First-principles data

aminated monoclinic HfO<sub>2</sub>(001) slab (bridging NH<sub>2</sub>: 3.8 nm⁻², bridging OH: 3.8 nm⁻²) with 7.6 HCl nm⁻² adsorbed, 1.05 nm² surface cell
functional: r2SCAN+rVV10
remark: a rebuilt layer, which a real surface needn't reach; from a provisional projection; the starting surface has a lower form
⟨ICOHP⟩ of H–N bonds, added H bound to 1 N: -8.44 eV
mean hydrogen–nitrogen bond order (ICOBI) for added hydrogen bound to 1 N: 0.80

initially bare AlN(10-10) surface at HF coverage of 2.2 nm⁻², 0.93 nm² surface cell
functional: r2SCAN+rVV10
remark: from a provisional projection
⟨ICOHP⟩ of H–N bonds, added H bound to 1 N: -8.62 eV
mean hydrogen–nitrogen bond order (ICOBI) for added hydrogen bound to 1 N: 0.84

initially bare GaN(10-10), after adsorbing 6.1 HF per nm², 0.99 nm² cell
functional: r2SCAN+rVV10
remark: from a provisional projection
⟨ICOHP⟩ of H–N bonds, added H bound to 1 N: -8.72 eV
mean hydrogen–nitrogen bond order (ICOBI) for added hydrogen bound to 1 N: 0.83